Al(CH3CH(CH2)CH3)(N(CH3)2) adsorbed on Al-terminated γ-TiAl(110) / rev-vdW-DF2 / closest Al(ads)–Ti(surf) contact 2.71 angstrom / d_min(Al_ads-Al_surf) 2.79 angstrom / closest N(ads)–Al(surf) contact 2.00 angstrom / Al-C bond length of the adsorbed species 2.00 angstrom / max. C-C bond length (adsorbate) 1.54 angstrom / Al-N bond length of the adsorbed species 2.01 angstrom
(2×1) Si₀.₅Ge₀.₅(100) with one hydrogen atom chemisorbed on each atom of the surface dimers, etch step F2(g) → F (on the site's neighbour Ge) + F (on the site's neighbour Ge), with the surface's Ge-Ge parted (the first reaction of F2 near the Si-Ge back bond of (*Ge)(*GeH)(*Si)SiH), at a site with one Si that starts bonded to H at 1.49, Si at 2.36, Ge at 2.40 and Ge at 2.45 Å, 1.22 nm² cell / r2SCAN+rVV10 (remark: not checked against measurements; one random arrangement of the alloy) / ΔE_rxn from isolated reactants to product -4.23 eV
H adsorbed on Si-terminated CoSi₂(111), H at its most stable site, 2.0 atoms/nm² / RPBE on rescaled rev-vdW-DF2 geometries (remark: the same calculation in rev-vdW-DF2 missed its lab check on pure metals; the thin clean slab is slightly more stable with its upper planes slid) / reaction energy for 1/2 H₂(g) → H(ads) (negative means exothermic) -0.25 eV
one Ni atom on free-standing pristine graphene, at 6% biaxial tension / r2SCAN+rVV10 (remark: not checked against measurements) / energy barrier for passing through the monolayer from the landing site 2.86 eV
diffusion of the Si self-interstitial along the coincidence interface of tetragonal MoSi2(110) with β-Si3N4(0001), domain-matched at 3:1 surface unit cells, 29.9° twist, Si₃N₄ carrying strains of 3.1% and 2.8% / RPBE (remark: the same calculation in r2SCAN missed its lab check; an idealized interface) / segregation energy of the defect from the MoSi₂ lattice interior (negative = trapped at the boundary) -5.70 eV
tetragonal (P42/nmc) ZrO2 with Nb on 12.5% of the cation sites and N on 6.25% of the anion sites, stress-free, one quasi-random Zr28Nb4O60N4 cell / LDA (remark: not checked against measurements) / ε_∞ (mean) 6.01
Y₅S₇ (space group C2/m, monoclinic), r2SCAN-relaxed structure, b < c < a / r2SCAN + Boltzmann transport with a constant mean free path (remark: this method missed its lab check; a component's sign depends on the scattering that is assumed; so anisotropic that a polycrystal's value can lie far from the mean) / low-field ordinary Hall constant at 295 K, averaged over field directions (positive if hole-like) -3.68 ×10⁻¹⁰ m³/C
AlF adsorbed on Al/Ir-terminated IrAl(110) / rev-vdW-DF2 (remark: this method missed its lab check) / chemisorption or physisorption energy (negative if bound) -3.17 eV / reaction energy of formation from solid aluminum, gaseous HF and gaseous H₂ -3.12 eV
the reaction Ta((CH3)3CN)(N(CH3)2)3(NH2)* → Ta((CH3)3CN)(HN(CH3)2)(N(CH3)2)2(NH)* on N-terminated ε-TaN(10-11) / harmonic transition-state theory on optB88-vdW//rev-vdW-DF2 (remark: the same calculation in rev-vdW-DF2 missed its lab check on barriers) / lg(k_fwd/s⁻¹) at 200 °C -0.6 / lg(k_fwd/s⁻¹) at 300 °C 1.7 / lg(k_fwd/s⁻¹) at 400 °C 3.3 / log10 of the reverse rate coefficient in s⁻¹ at 300 °C 1.8
Co grown pseudomorphically on Fe(100), film thickness of 3 monolayers / r2SCAN+rVV10 / work function 4.09 eV / shortest distance between the first layer and substrate Fe atoms 2.43 angstrom / Bader charge per atom in the first layer -0.14 e / absolute Hirshfeld spin moment per atom of the top layer 2.03 μ_B / d-band center of the topmost atomic layer (E_F = 0) -1.85 eV
gaseous MoOCl2, partial pressure 10 Pa in 100 Pa of N₂ / unimolecular rate theory on r2SCAN-D4//PBE0-D3(BJ) (remark: the same calculation in ωB97M-V missed its lab check on main-group rates) / log10 of an upper bound on the total one-step unimolecular decomposition rate in s⁻¹ at 100 °C -46.4 / log10 of an upper bound on the total one-step unimolecular decomposition rate in s⁻¹ at 200 °C -33.9 / log10 of an upper bound on the total one-step unimolecular decomposition rate in s⁻¹ at 300 °C -25.8 / log10 of an upper bound on the total one-step unimolecular decomposition rate in s⁻¹ at 400 °C -20.2
amorphous silicon oxycarbide with 9% C and no H (modelled as Si42C10O64), one H2O molecule, at one cell's bottleneck, centred 2.4 Å from the nearest atom of the undisturbed glass, closest contact H to O 1.98 Å, at the transition state / r2SCAN+rVV10 (remark: the glass is a bond-switching model; for the intact gas, which may also react with the glass; the gas only turns or shifts at the saddle; the top is approximate, as no saddle converged) / harmonic wavenumber ν̃ of the 7th highest guest mode in a rigid glass matrix 230 1/cm / harmonic wavenumber ν̃ of the 8th highest guest mode in a rigid glass matrix 100 1/cm